Formula & Symmetry & System & Method & Result \\
\hline
KCO$_2$H & Cmcm & under biaxial strain of +2% in the (100) plane & HSE & calculated smallest direct gap 6.150 eV; median energy of the optical transitions 14.59 eV; energy relative to the unstrained cell 0.753 meV/atom; mean in-plane stress, positive in tension 0.630 GPa \\
C6H5ClN2 & P-1 & at 6 GPa & HSE06+D3(BJ) & calculated smallest direct gap 3.257 eV \\